r2SCAN predicts that a Co-for-Pt substitution (Co_Pt) (site 2 of 4) in Ca2HfPt7P3 in F222 (1 in 14) has an a-axis lattice constant of 5.698 Å, a b lattice parameter of 5.701 Å, a cell parameter along the c axis of 27.02 Å, an average of the 3 shortest interatomic distances from the doping site of 2.138 Å and a ΔV_atom/V_atom of -1.825 %. r2SCAN predicts that a Zn-for-Al substitution (Zn_Al) (site 1 of 3) in InAl5 in P4/mmm (1 in 20) (remark: doubtful: the k-mesh, or the interpolation on it, may be too coarse) has an a-axis lattice constant of 2.848 Å, a cell parameter along the c axis of 13.12 Å, an average of the 12 shortest interatomic distances from the doping site of 2.859 Å and a ΔV_atom/V_atom of 0.492 %. r2SCAN predicts that Al substituting for Ni in Co2NiAg in P4/mmm (1 in 8) has an a-axis lattice constant of 3.605 Å, a cell parameter along the c axis of 3.878 Å, an average of the 12 shortest interatomic distances from the doping site of 2.630 Å and a ΔV_atom/V_atom of 0.712 %. r2SCAN gives a Ge-for-As substitution (Ge_As) (site 2 of 3) in Sr2MgCu3As4 in P-4m2 (1 in 16) an a-axis lattice constant of 4.332 Å, a cell parameter along the c axis of 10.46 Å, an average of the 4 shortest interatomic distances from the doping site of 2.500 Å and a ΔV_atom/V_atom of -0.116 %.